| Formula | Symmetry | Theory | Ratio of bulk to shear moduli (K/G) | Compressional wave velocity [km/s] | Transverse sound velocity [km/s] | Average sound velocity [km/s] | Θ_D [K] | Minimal lattice thermal conductivity (k_min) [W m⁻¹ K⁻¹] |
|---|---|---|---|---|---|---|---|---|
| NaCr3O8 | C2/m | r2SCAN+U | 1.46 | 5.14 | 3.08 | 3.40 | 430 | 1.1 |